{"compound": "hydrogen-terminated silicon (100)-(2×1) with singly capped dimer atoms and 0.8 × 10¹⁴ cm⁻² of bromine in place of hydrogen", "system": "recoil ejection of SiBr from the surface, center-of-mass impulse on SiBr along the outward normal, with its Si atom 2.08 Å below the highest atom and 3 Si-Si bonds to the substrate, cell area 1.18 nm², T = 0 K", "method": "r2SCAN+rVV10 on r2SCAN geometries", "remark": "the same calculation in r2SCAN missed its lab check on differences between elements' cohesive energies", "unrelaxed removal energy of neutral SiBr (all atoms fixed) [eV]": 6.65}
{"compound": "initially bare Cu(111), then modified (added S: 9.1 per nm²)", "system": "recoil ejection of S from the surface, kick along the outward normal to the S atom, which has 3 S-Cu bonds to the surface and is outermost, 0.66 nm² cell at 0 K", "method": "DFT (r2SCAN)", "remark": "this method missed its lab check on differences between elements' cohesive energies", "unrelaxed removal energy of neutral S (all atoms fixed) [eV]": 6.08}
{"compound": "amorphous HfO2 with 6.7 OH per nm², then modified (added HF: 0.8 per nm²)", "system": "recoil ejection of F from the surface, PKA: F with 1 F–Hf bond to the surface, depth from topmost atom: 0.48 Å, direction: outward normal, cell: 1.19 nm², temperature: 0 K", "method": "DFT (r2SCAN)", "remark": "not checked against measurements; a learned potential made the glass", "unrelaxed removal energy of neutral F (all atoms fixed) [eV]": 7.36}
{"compound": "reconstructed amorphous InGaZnO₄ with OH, plus 5.2 HF per nm²", "system": "recoil ejection of F from the surface, PKA: F with 1 F–Zn bond to the surface, depth from topmost atom: 0.69 Å, direction: outward normal, cell: 1.16 nm², temperature: 0 K", "method": "HSE06 on r2SCAN geometries", "remark": "not checked against measurements; a learned potential made the glass", "unrelaxed removal energy of neutral F (all atoms fixed) [eV]": 5.97}